First-principles data

| Compound | Symmetry | Case | Theory | Result |
|---|---|---|---|---|
| hexagonal AsTeCl | P6<sub>3</sub>mc | - | HSE06 | computed minimum direct band gap 1.80 eV |
| MgPt3O4 | Cmmm | (201) surface | r²SCAN | surface energy γ 1.28 J/m² |